First-principles data

## Hf2Ni2Sn (space group P42/mnm)
DFT (r2SCAN) results
elongation of the equilibrium shape: 1
flatness of the equilibrium shape: 1.032
share of the equilibrium shape on its main form of face: 31 %
mean surface energy of the equilibrium shape: 1.90 J/m²
formation energy of a 5 nm particle: -0.335 eV per atom
sphericity of the equilibrium shape: 0.97

## triclinic Hf7N8 (space group P-1, #2)
DFT (r2SCAN) results
elongation of the equilibrium shape: 1.01
flatness of the equilibrium shape: 1.05
share of the equilibrium shape on its main form of face: 31 %
mean surface energy of the equilibrium shape: 1.626 J/m²
formation energy of a 5 nm particle: -1.728 eV per atom
sphericity of the equilibrium shape: 0.83

## Na2LiAlF6 (space group P21/c)
r2SCAN+rVV10 results
elongation of the equilibrium shape: 1
flatness of the equilibrium shape: 1
share of the equilibrium shape on its main form of face: 22 %
mean surface energy of the equilibrium shape: 0.72 J/m²
formation energy of a 5 nm particle: -3.414 eV per atom
sphericity of the equilibrium shape: 0.954

## orthorhombic BaSbF5 (space group Pbcm, #57)
DFT (r2SCAN) results
elongation of the equilibrium shape: 1.55
flatness of the equilibrium shape: 1.07
share of the equilibrium shape on its main form of face: 28 %
mean surface energy of the equilibrium shape: 0.33 J/m²
formation energy of a 5 nm particle: -3.227 eV per atom
sphericity of the equilibrium shape: 0.90

## monoclinic LaZnC (space group C2/m, #12)
DFT (r2SCAN) results
elongation of the equilibrium shape: 1.12
flatness of the equilibrium shape: 1.062
share of the equilibrium shape on its main form of face: 57 %
mean surface energy of the equilibrium shape: 0.82 J/m²
formation energy of a 5 nm particle: -0.191 eV per atom
sphericity of the equilibrium shape: 0.87

## TaMoN (space group P4/nmm)
DFT (r2SCAN) results
elongation of the equilibrium shape: 1
flatness of the equilibrium shape: 1.74
share of the equilibrium shape on its main form of face: 47 %
mean surface energy of the equilibrium shape: 2.10 J/m²
formation energy of a 5 nm particle: -0.649 eV per atom
sphericity of the equilibrium shape: 0.82

## tetragonal Tb2Au2In (space group P4/mbm, #127)
r2SCAN+rVV10 results
elongation of the equilibrium shape: 1
flatness of the equilibrium shape: 1.07
share of the equilibrium shape on its main form of face: 38 %
mean surface energy of the equilibrium shape: 1.33 J/m²
formation energy of a 5 nm particle: -0.690 eV per atom
sphericity of the equilibrium shape: 0.95

## hexagonal Sc4GeN3 (space group P63/mmc, #194)
DFT (r2SCAN) results
elongation of the equilibrium shape: 1.63
flatness of the equilibrium shape: 1
share of the equilibrium shape on its main form of face: 56 %
mean surface energy of the equilibrium shape: 1.698 J/m²
formation energy of a 5 nm particle: -1.640 eV per atom
sphericity of the equilibrium shape: 0.91

## NaEu2Zn (space group P4/mmm)
r2SCAN+rVV10 results
elongation of the equilibrium shape: 1
flatness of the equilibrium shape: 1.54
share of the equilibrium shape on its main form of face: 34 %
mean surface energy of the equilibrium shape: 0.554 J/m²
formation energy of a 5 nm particle: 0.038 eV per atom
sphericity of the equilibrium shape: 0.90

## tetragonal AgCuCdSiTe4 (space group I-4, #82)
r2SCAN+rVV10 results
elongation of the equilibrium shape: 1
flatness of the equilibrium shape: 1.14
share of the equilibrium shape on its main form of face: 38 %
mean surface energy of the equilibrium shape: 0.483 J/m²
formation energy of a 5 nm particle: -0.081 eV per atom
sphericity of the equilibrium shape: 0.95

## CuSnF6 (space group P-1)
r2SCAN+rVV10 results
elongation of the equilibrium shape: 1.195
flatness of the equilibrium shape: 1.16
share of the equilibrium shape on its main form of face: 38 %
mean surface energy of the equilibrium shape: 0.42 J/m²
formation energy of a 5 nm particle: -2.362 eV per atom
sphericity of the equilibrium shape: 0.81

## monoclinic Sc3ZrO6 (space group P21/m, #11)
DFT (r2SCAN) results
elongation of the equilibrium shape: 1.19
flatness of the equilibrium shape: 1.046
share of the equilibrium shape on its main form of face: 33 %
mean surface energy of the equilibrium shape: 1.41 J/m²
formation energy of a 5 nm particle: -3.548 eV per atom
sphericity of the equilibrium shape: 0.92

## Ba2IrO6 (space group Fm-3m)
DFT (r2SCAN) results
elongation of the equilibrium shape: 1
flatness of the equilibrium shape: 1
mean surface energy of the equilibrium shape: 0.354 J/m²
formation energy of a 5 nm particle: -1.701 eV per atom

## perovskite calcium stannate
DFT (r2SCAN) results
elongation of the equilibrium shape: 1.034
flatness of the equilibrium shape: 1.02
share of the equilibrium shape on its main form of face: 41 %
mean surface energy of the equilibrium shape: 1.46 J/m²
formation energy of a 5 nm particle: -2.357 eV per atom
sphericity of the equilibrium shape: 0.94

## orthorhombic Nb5Re (space group Cmmm, #65)
DFT (r2SCAN) results
elongation of the equilibrium shape: 1
flatness of the equilibrium shape: 1.04
mean surface energy of the equilibrium shape: 2.56 J/m²
formation energy of a 5 nm particle: 0.208 eV per atom
sphericity of the equilibrium shape: 0.95

## orthorhombic U2Mo (space group Fmmm, #69)
DFT (r2SCAN) results
elongation of the equilibrium shape: 1.02
flatness of the equilibrium shape: 1.08
share of the equilibrium shape on its main form of face: 39 %
mean surface energy of the equilibrium shape: 1.82 J/m²
formation energy of a 5 nm particle: 0.357 eV per atom
sphericity of the equilibrium shape: 0.95